With PBEsol ΔSCF on r²SCAN+rVV10 geometries, we obtain for a surface Ti atom (bonded to 5 O, and to F of the adsorbate; 1.6 Å below the adsorbate-free surface's top heavy atom) beside intact adsorbed XeF2 on hydroxylated (001) face of anatase-phase TiO2 bearing 4.7 terminal OH groups per square nanometer (coverage 0.78 per nm²) (remark: its lab check passed, but had no case like this; the real surface's full reconstruction is left out; at best metastable, as a reacted form is lower; less sure for a transition metal in a compound) a ΔBE(Ti 2p3/2) vs. the substrate peak of -0.04 eV.
With LAK on r²SCAN geometries, we obtain for an H atom (neighbours Ga at 1.73 Å (which has 3 O), In at 2.06 Å (5 O), In at 2.34 Å (5 O); nearest O at 2.60 and 2.76 Å) at an O vacancy holding one H (charge +1; as H on metal; the missing O was bonded to 2 In and 1 Ga; nearest metals Ga at 1.9 Å, In at 2.1 Å, In at 2.2 Å, In at 3.4 Å and In at 3.6 Å) in amorphous InGaO_x (In/Ga = 2/1) (remark: such values missed their lab check, which had only other elements; a learned potential made the glass) a ²H QCC (C_Q) of 0.049 MHz and a quadrupolar asymmetry parameter ηQ of 0.54.
With r²SCAN, we obtain for Bi on a lattice site neighboring Bi on a lattice site in diamond cubic Si (net spin 1 μB at charge +1 and 0 μB at charge 0) (remark: one charge is never the lowest (negative U); it has rearranged away from the named sites; the pair isn't bound at some charges) a generalised configuration coordinate offset ΔQ between the +1 and 0 charge states of 13.40 amu^½ Å and a largest atomic displacement between the +1 and 0 charge states of 0.75 Å.
With transition-state theory on RPBE with r²SCAN+rVV10's prefactor, we obtain for a single Ag adatom on Al(111) under 1.5% of biaxial tension (remark: not checked against measurements; only a scale, as the barrier is under 3 kT) a jump rate per path along the easiest diffusion direction at 25 °C of 8.4e+10 s⁻¹, a jump rate per path along the easiest diffusion direction at 100 °C of 1.5e+11 s⁻¹, a jump rate per path along the easiest diffusion direction at 250 °C of 2.8e+11 s⁻¹ and a jump rate per path along the easiest diffusion direction at 400 °C of 4.1e+11 s⁻¹.
Calculations on Ir on Zr's site in monoclinic ZrO2 (space group P21/c) (charge 0, spin 1/2, about C1 symmetry, nucleus: Ir with 6 O at 1.94 to 2.12 Å, part of the defect and with the most spin) with DD-PBE0 on HSE06 geometries (remark: transition-metal guests' couplings missed their lab check; much of the isotropic part may be the PAW potential's error; the PAW potential made test molecules' isotropic parts too large; the orbital term is left out, and may be large; the isotropic part lacks core polarization) yield a ¹⁹³Ir isotropic hyperfine coupling constant A_iso of -60.6 MHz.
Calculations on a substitutional Si impurity at the Al site neighboring a substitutional C impurity at the O site in corundum (Al2O3) (charge 0, spin 1/2, about C1 symmetry, nucleus: C with 1 Si at 1.80 Å and 3 Al at 1.92 to 2.04 Å, part of the defect and with the most spin) with HSE yield a ¹³C Fermi contact term a of 38.5 MHz, an anisotropic ¹³C HFC A_aniso (A∥ = A_iso + 2A_aniso) of 65.9 MHz, a ∫(ρ↑ − ρ↓) dV over the atom's Voronoi cell of 0.736 electrons, a spin-up minus spin-down s occupation in the atom's PAW sphere of 0.018 electrons and a p-projected spin magnetization within the atom's PAW sphere of 0.367 electrons.
With LAK on r²SCAN geometries, we obtain for an O atom (bonded to 1 In and 3 Zn; 3.58 Å from the defect) at an O vacancy holding one H (charge -1; as H on metal; the missing O was bonded to 2 In and 1 Zn; nearest metals In at 1.8 Å, In at 1.9 Å, Zn at 2.2 Å, Ga at 3.3 Å and Zn at 3.5 Å) in a-InGaZnO4 cooled at a rate of 3 × 10¹² K/s (remark: such values missed their lab check; a learned potential made the glass; it may ionize in a larger cell; metals trap two of the electrons, and in HSE06 such forms are almost never as stable as charge +1) a ¹⁷O quadrupole coupling constant (C_Q) of -2.15 MHz.
Calculations on a free-standing 1.08 nm diameter [2-1-10] nanowire of Ni2Al3 (space group P-3m1) (27 atoms per repeat, as Al16Ni11) with r²SCAN yield a bond deficit of the ideal cut normalised to the bulk bond count (r_cut = 2.91 Å) of 21 % and an undercoordinated atom fraction (as cut, before relaxation) of 70 %.
With DD-PBE0 on HSE06 geometries, we obtain for a Hf-site vacancy neighboring a substitutional W impurity at the Hf site in hafnium zirconium oxide (HfZrO4) (space group Pc, No. 7) (polar orthorhombic phase, Hf and Zr in alternate (001) planes, charge -3, spin 1/2, about C1 symmetry, nucleus: W with 7 O at 1.82 to 2.32 Å, part of the defect and with the most spin) (remark: transition-metal guests' couplings missed their lab check; the orbital term is left out, and may be large; the isotropic part lacks core polarization) an anisotropic ¹⁸³W hyperfine coupling constant b (A∥ = a + 2b) of 32.8 MHz.
Calculations on Cd diffusing by the vacancy mechanism in niobium silicide (NbSi2) (space group P6_222, No. 180) (on Si's site, paired with a vacancy of Si) with RPBE on r²SCAN geometries (remark: the same calculation in r2SCAN missed its lab check) yield an extrinsic diffusion activation energy (fixed vacancy concentration) of 0.67 eV.
With B2GP-PLYP-D3(BJ)//ωB97X-D3(BJ), we obtain for the gas-phase ion-pair formation e⁻ + Pt(CO)3(py) → Pt(CO)3⁻ + pyridine⁺ + e⁻ (py: pyridine) (remark: not checked against measurements) a thermochemical reaction threshold ΔE(0 K) of 8.26 eV.
With HSE, we obtain for a substitutional Nb impurity at the Hf site neighboring a substitutional C impurity at the O site in baddeleyite-type HfO2 (charge -2, spin 1/2, on the O site with 4 Hf at a mean 2.20 Å, about C1 symmetry, nucleus: O with 3 Hf at 2.12 to 2.14 Å and 1 Nb at 2.36 Å, 2.36 Å from the atom with the most spin) a ¹⁷O Fermi contact term of -6.80 MHz, a ¹⁷O dipolar hyperfine coupling T (A∥ = a_iso + 2T) of -2.12 MHz, a ¹⁷O quadrupolar coupling constant CQ of -0.68 MHz, an electric field gradient asymmetry parameter of 0.65, a ∫(ρ↑ − ρ↓) dV over the atom's Voronoi cell of 0.018 electrons and a spin-up minus spin-down s occupation in the atom's PAW sphere of 0.001 electrons.